magnesium boron nitride (space group P4/mmm, No. 123) (+1.5% strain along the [001] axis, no transverse cell relaxation) was studied in DFT-HSE06, where its calculated smallest direct gap equals 1.698 eV, its energy relative to the unstrained cell equals 2.015 meV/atom and its uniaxial stress, positive in tension equals 4.231 GPa.
Cs3MoO3H3 (space group R3, No. 146) (at the lattice parameters of Cs3MoO3F3) was studied in HSEsol, where its calculated smallest direct gap equals 3.919 eV.
Within GW (G0W0 from HSE06), the silver bromide AgBr3 (space group R-3m, No. 166) is found to have a calculated smallest direct gap of 2.033 eV.
Within DD-r2SCANH, CClF3 (space group Cmc21) (at 1.5 GPa) is found to have a calculated smallest direct gap of 12.12 eV.
the Os-Al-Ga compound Os2Al3Ga (space group C2, No. 5) was studied in B1WC, where its calculated smallest direct gap equals 1.737 eV.
SiSb4Se7 (space group P-3m1) was studied in vdW-DF2, where its calculated smallest direct gap equals 0.279 eV.
La2O3 (space group Pnma) (-0.5% biaxial strain in the (100) plane) was studied in PBE0, where its calculated smallest direct gap equals 4.799 eV. As measured, La2O3 (C-form, Ia-3) has an optical gap of 5.6 eV (film, onset of strong absorption, UV absorption edge).
chalcopyrite ZnGeP2 (space group I-42d) was studied in DFT-HSE06, where its calculated smallest direct gap equals 2.093 eV and its hole mass (harmonic mean over directions) equals 0.256 m_e. Experiment gives it a smallest direct gap of 2.34 eV (chalcopyrite, 298 K, at Gamma) and a hole mass of 0.5 m_e (260 to 430 K, transport).
Within DFT-HSE06, the tin platinum sulfide SnPtS4 (space group P-4m2, No. 115) is found to have a calculated smallest direct gap of 2.505 eV.
Cu4CdHgSn2Te8 (space group Amm2) (at 4 GPa) was studied in DFT-r2SCAN (remark: doubtful: the gap is so narrow that the bands may be crossed or inverted), where its calculated smallest direct gap equals 0.040 eV.
HfGeN2O (space group Cc, No. 9) (-1% (001) biaxial strain) was studied in ωB97X, where its calculated smallest direct gap equals 9.276 eV.
Ba2Al3GaO8 (space group P3) was studied in revTPSS, where its calculated smallest direct gap equals 4.196 eV.
Within DFT-HSE06, SnO2 (space group Fd-3m) (-3.6% uniaxial strain along [110]) is found to have a calculated smallest direct gap of 3.690 eV, an energy relative to the unstrained cell of 10.49 meV/atom and a uniaxial stress, positive in tension of -6.138 GPa. Measurements on unstrained SnO2 (tetragonal, P42/mnm) find a band gap of 3.6 eV.
ScAl6BN8 (space group P3m1, No. 156) was studied in WC, where its calculated smallest direct gap equals 2.964 eV.
Within DFT-HSE06, the indium bismuth tantalum oxide InBiTa2O8 (space group I-4, No. 82) (at the lattice parameters of InBiV2O8) is found to have a calculated smallest direct gap of 4.584 eV and a hole mass (harmonic mean over directions) of 2.590 m_e.
Within DFT (LDA), CdSn2O2Br2 (space group C2/m, No. 12) is found to have a calculated smallest direct gap of 1.931 eV.